{"compound": "In-Zn-O in the amorphous phase (In:Zn at. ratio 1:3)", "system": "O atom (bonded to 1 In and 3 Zn; 3.90 Å from the defect) at interstitial H (charge -1; as a hydroxyl; nearest metals In at 2.3 Å, Zn at 2.4 Å, Zn at 2.6 Å, In at 2.7 Å and Zn at 2.7 Å)", "method": "r²SCAN", "remark": "such values missed their lab check; a learned potential made the glass; it may ionize in a larger cell; metals trap two of the electrons, and in HSE06 such forms are almost never as stable as charge +1", "¹⁷O quadrupole coupling constant (C_Q) [MHz]": -1.07, "quadrupolar asymmetry parameter η_Q": 0.48}
{"compound": "amorphous In-Ga-Zn-O (In:Ga:Zn = 4:1:1)", "system": "O atom (bonded to 2 In, 1 Ga and 1 Zn at 1.86 to 2.47 Å), pristine structure from quench run 3", "method": "r²SCAN", "remark": "such values missed their lab check; a learned potential made the glass", "¹⁷O quadrupole coupling constant (C_Q) [MHz]": 2.32, "quadrupolar asymmetry parameter η_Q": 0.88}
{"compound": "underdense amorphous InGaZnO4 of density 5.24 g/cm³", "system": "O atom (bonded to 1 In, 1 Ga and 1 Zn at 1.85 to 2.09 Å), pristine structure from quench run 2", "method": "LAK on r2SCAN geometries", "remark": "such values missed their lab check; a learned potential made the glass", "¹⁷O quadrupole coupling constant (C_Q) [MHz]": -2.76}
{"compound": "In-Zn-O in the amorphous phase (In:Zn at. ratio 1:1)", "system": "O atom (bonded to 3 In and 1 Zn; 3.51 Å from the defect) at interstitial H (charge -1; as a hydroxyl; nearest metals Zn at 2.7 Å, In at 2.7 Å, In at 2.8 Å, Zn at 2.8 Å and In at 3.0 Å)", "method": "HSE06 on r2SCAN geometries", "remark": "such values missed their lab check; a learned potential made the glass; it may ionize in a larger cell; metals trap two of the electrons, and in HSE06 such forms are almost never as stable as charge +1; includes a lasting rearrangement of the glass", "¹⁷O quadrupole coupling constant (C_Q) [MHz]": 2.52}
{"compound": "amorphous In-Ga-Zn-O (In:Ga:Zn = 3:1:1)", "system": "O atom (bonded to 4 In; 3.34 Å from the defect) at interstitial H (charge -1; as a hydroxyl; nearest metals In at 2.7 Å, In at 2.7 Å, In at 2.9 Å, In at 3.0 Å and Ga at 3.0 Å)", "method": "r²SCAN", "remark": "such values missed their lab check; a learned potential made the glass; metals trap two of the electrons, and in HSE06 such forms are almost never as stable as charge +1", "¹⁷O quadrupole coupling constant (C_Q) [MHz]": -1.82, "quadrupolar asymmetry parameter η_Q": 0.13}
{"compound": "amorphous In-Ga oxide (In:Ga = 3:1)", "system": "O atom (bonded to 4 In at 2.11 to 2.28 Å), defect-free, quenched sample 4", "method": "r2SCAN with semicore states", "remark": "such values missed their lab check; a learned potential made the glass", "¹⁷O quadrupole coupling constant (C_Q) [MHz]": -1.92}
{"compound": "amorphous In-Ga-Zn-O (In:Ga:Zn = 1:3:2)", "system": "O atom (neighbours Ga at 1.83 Å (which has 4 O), Zn at 1.92 Å (4 O), Zn at 1.92 Å (4 O); 3.5 Å from the defect) at an O vacancy (charge 0; the missing O was bonded to 2 In and 1 Ga; nearest metals Ga at 1.6 Å, In at 1.7 Å, In at 2.2 Å, Zn at 2.7 Å and Ga at 2.7 Å)", "method": "r²SCAN", "remark": "such values missed their lab check; a learned potential made the glass", "¹⁷O quadrupole coupling constant (C_Q) [MHz]": 4.88, "quadrupolar asymmetry parameter η_Q": 0.78}
{"compound": "amorphous In-Ga-Zn-O (In:Ga:Zn = 1:4:1)", "system": "O atom (bonded to 1 In and 2 Ga; 2.40 Å from the defect) at interstitial H (charge -1; as a hydroxyl; nearest metals Ga at 2.4 Å, Ga at 2.4 Å, Ga at 2.5 Å, In at 2.7 Å and In at 2.9 Å)", "method": "HSE06 on r2SCAN geometries", "remark": "such values missed their lab check; a learned potential made the glass; metals trap two of the electrons, and in HSE06 such forms are almost never as stable as charge +1; includes a lasting rearrangement of the glass", "¹⁷O quadrupole coupling constant (C_Q) [MHz]": 6.09}
{"compound": "amorphous In-Ga-Zn-O (In:Ga:Zn = 3:1:2)", "system": "O atom (bonded to 4 In; 2.55 Å from the defect) at an O vacancy (charge +2; the missing O was bonded to 2 In and 1 Ga; nearest metals In at 2.2 Å, In at 2.5 Å, Ga at 3.0 Å, Ga at 3.1 Å and In at 3.3 Å)", "method": "HSE06 on r2SCAN geometries", "remark": "such values missed their lab check; a learned potential made the glass; includes a lasting rearrangement of the glass", "¹⁷O quadrupole coupling constant (C_Q) [MHz]": -3.53}
{"compound": "In2O3 in the amorphous state", "system": "O atom (bonded to 4 In; 2.53 Å from the defect) at interstitial H (charge -1; as a hydroxyl; nearest metals In at 2.5 Å, In at 2.5 Å, In at 2.6 Å, In at 2.8 Å and In at 2.8 Å)", "method": "LAK on r2SCAN geometries", "remark": "such values missed their lab check; a learned potential made the glass; it may ionize in a larger cell; metals trap two of the electrons, and in HSE06 such forms are almost never as stable as charge +1; includes a lasting rearrangement of the glass", "¹⁷O quadrupole coupling constant (C_Q) [MHz]": 1.63}
{"compound": "amorphous In-Ga-Zn-O (In:Ga:Zn = 10:1:1)", "system": "O atom (of a hydroxyl; neighbours In at 2.08 Å (which has 5 O), In at 2.21 Å (6 O); H at 0.983 Å; 0.98 Å from the defect) at interstitial H (charge -1; as a hydroxyl; nearest metals In at 2.5 Å, In at 2.8 Å, In at 2.8 Å, Ga at 2.8 Å and Zn at 2.9 Å)", "method": "HSE06 on r2SCAN geometries", "remark": "such values missed their lab check; a learned potential made the glass; it may ionize in a larger cell; metals trap two of the electrons, and in HSE06 such forms are almost never as stable as charge +1; includes a lasting rearrangement of the glass; the sign means little, as η is near 1", "¹⁷O quadrupole coupling constant (C_Q) [MHz]": 5.93, "quadrupolar asymmetry parameter η_Q": 0.99}
{"compound": "amorphous In-Ga-Zn oxide (In:Ga:Zn = 1:1:2)", "system": "O atom (of a hydroxyl; neighbours Ga at 2.04 Å (which has 5 O), Zn at 2.12 Å (4 O), Zn at 2.16 Å (4 O); H at 0.969 Å; 0.97 Å from the defect) at interstitial H (charge -1; as a hydroxyl; nearest metals Ga at 2.3 Å, Zn at 2.4 Å, Zn at 2.5 Å, Zn at 2.5 Å and In at 3.1 Å)", "method": "HSE06 on r2SCAN geometries", "remark": "such values missed their lab check; a learned potential made the glass; it may ionize in a larger cell; metals trap two of the electrons, and in HSE06 such forms are almost never as stable as charge +1", "¹⁷O quadrupole coupling constant (C_Q) [MHz]": -5.87, "quadrupolar asymmetry parameter η_Q": 0.25}
{"compound": "amorphous In-Ga-Zn-O (In:Ga:Zn = 5:1:6)", "system": "O atom (bonded to 2 In, 1 Ga and 1 Zn; 2.56 Å from the defect) at an O vacancy holding one H (charge +1; as H on metal; the missing O was bonded to 1 In, 1 Ga and 2 Zn; nearest metals Ga at 1.8 Å, Zn at 2.0 Å, In at 2.1 Å, Zn at 2.7 Å and Zn at 3.0 Å)", "method": "HSE06 on r2SCAN geometries", "remark": "such values missed their lab check; a learned potential made the glass", "¹⁷O quadrupole coupling constant (C_Q) [MHz]": -2.07}
{"compound": "amorphous In-Ga-Zn-O (In:Ga:Zn = 2:1:1)", "system": "O atom (bonded to 1 In, 1 Ga and 1 Zn; 3.48 Å from the defect) at interstitial H (charge +1; as a hydroxyl; nearest metals Zn at 2.5 Å, In at 2.7 Å, In at 2.8 Å, In at 3.2 Å and In at 3.2 Å)", "method": "LAK on r2SCAN geometries", "remark": "such values missed their lab check; a learned potential made the glass", "¹⁷O quadrupole coupling constant (C_Q) [MHz]": 5.19}
{"compound": "amorphous In-Ga-Zn oxide (In:Ga:Zn = 2:2:1)", "system": "O atom (bonded to 1 In, 2 Ga and 1 Zn at 1.88 to 2.14 Å), defect-free, quenched sample 1", "method": "LAK on r2SCAN geometries", "remark": "such values missed their lab check; a learned potential made the glass", "¹⁷O quadrupole coupling constant (C_Q) [MHz]": 1.93}
{"compound": "In-Ga-O in the amorphous phase (In:Ga at. ratio 1:1)", "system": "O atom (bonded to 1 In and 2 Ga; 2.78 Å from the defect) at an O vacancy holding two H (charge 0; as two H on metals; the missing O was bonded to 2 In and 1 Ga; nearest metals Ga at 1.9 Å, In at 2.1 Å, In at 2.2 Å, Ga at 3.6 Å and In at 3.7 Å)", "method": "HSE06 on r2SCAN geometries", "remark": "such values missed their lab check; a learned potential made the glass", "¹⁷O quadrupole coupling constant (C_Q) [MHz]": 5.34}
{"compound": "In-Ga-O in the amorphous phase (In:Ga at. ratio 1:5)", "system": "O atom (bonded to 3 Ga; 2.95 Å from the defect) at an O vacancy holding two H (charge 0; as two H on metals; the missing O was bonded to 3 Ga; nearest metals Ga at 2.0 Å, Ga at 2.0 Å, Ga at 2.5 Å, Ga at 3.2 Å and Ga at 3.6 Å)", "method": "LAK on r2SCAN geometries", "remark": "such values missed their lab check; a learned potential made the glass", "¹⁷O quadrupole coupling constant (C_Q) [MHz]": 4.30}
{"compound": "amorphous In-Ga-Zn oxide (In:Ga:Zn = 2:1:2)", "system": "O atom (bonded to 2 In and 1 Ga at 1.82 to 2.11 Å), defect-free, quenched sample 4", "method": "r2SCAN with semicore states", "remark": "such values missed their lab check; a learned potential made the glass", "¹⁷O quadrupole coupling constant (C_Q) [MHz]": 4.81}
{"compound": "Ga-Zn-O in the amorphous phase (Ga:Zn at. ratio 1:2)", "system": "O atom (bonded to 1 Ga and 3 Zn; 3.71 Å from the defect) at an O vacancy holding two H (charge +2; as one H on metal and a hydroxyl; the missing O was bonded to 2 Ga and 1 Zn; nearest metals Ga at 1.8 Å, Ga at 1.9 Å, Zn at 2.3 Å, Zn at 2.7 Å and Zn at 3.6 Å)", "method": "r²SCAN", "remark": "such values missed their lab check; a learned potential made the glass", "¹⁷O quadrupole coupling constant (C_Q) [MHz]": 3.65, "quadrupolar asymmetry parameter η_Q": 0.87}
{"compound": "Ga-Zn-O in the amorphous phase (Ga:Zn at. ratio 5:1)", "system": "O atom (bonded to 1 Ga and 2 Zn; 2.68 Å from the defect) at an O vacancy holding one H (charge -1; as H on metal; the missing O was bonded to 2 Ga and 1 Zn; nearest metals Ga at 1.2 Å, Ga at 1.8 Å, Zn at 2.5 Å, Ga at 3.3 Å and Ga at 3.3 Å)", "method": "HSE06 on r2SCAN geometries", "remark": "such values missed their lab check; a learned potential made the glass; metals trap two of the electrons, and in HSE06 such forms are almost never as stable as charge +1", "¹⁷O quadrupole coupling constant (C_Q) [MHz]": 5.72}
{"compound": "In-Ga-O in the amorphous phase (In:Ga at. ratio 2:1)", "system": "O atom (bonded to 1 In and 2 Ga; to 2 In and 1 Ga without the defect; 2.04 Å from the defect) at an O vacancy (charge +2; the missing O was bonded to 1 In and 2 Ga; nearest metals Ga at 2.3 Å, Ga at 2.4 Å, In at 2.4 Å, Ga at 3.1 Å and Ga at 3.1 Å)", "method": "r²SCAN", "remark": "such values missed their lab check; a learned potential made the glass; the structure isn't a minimum in HSE06; includes a lasting rearrangement of the glass", "¹⁷O quadrupole coupling constant (C_Q) [MHz]": 5.08, "quadrupolar asymmetry parameter η_Q": 0.68}
{"compound": "In-Zn-O in the amorphous phase (In:Zn at. ratio 2:1)", "system": "O atom (bonded to 1 In and 3 Zn at 1.93 to 2.22 Å), pristine structure from quench run 1", "method": "r2SCAN with semicore states", "remark": "such values missed their lab check; a learned potential made the glass", "¹⁷O quadrupole coupling constant (C_Q) [MHz]": -2.46}